## AgPN2 (I-42d)
DFT-LDA results
remark: without LO-TO splitting
highest Γ-point phonon frequency: 1074 1/cm

## Ca2MgNP (P4/mmm)
GGA-PBEsol results
atomic volume: 18.3 A^3/atom

## Pb4SSe2Te (P4/mmm), +0.5% biaxial strain in the (001) plane
r2SCAN meta-GGA results
atomic volume: 30.5 A^3/atom

## CaRhF6 (R-3)
SevenNet-l3i5 (machine-learned potential) results
atomic volume: 15.8 A^3/atom

## NaGaSe2 (P-3m1)
GGA-PBEsol results
calculated E_g^dir: 1.196 eV

## alpha-elemental tin (Fd-3m)
GGA-PBEsol results
compression modulus: 42 GPa
observed: bulk modulus = 42.5 GPa (semiconducting form)

## LuH2O2Cl (P2_1/m)
MACE-MPA-0 (machine-learned potential) results
formation energy from the elements: -2.26 eV atom⁻¹

## MgHg2Te3 (I-4m2)
r²SCAN+D3(BJ) results
harmonic mean of the directional hole effective masses: 0.142 m0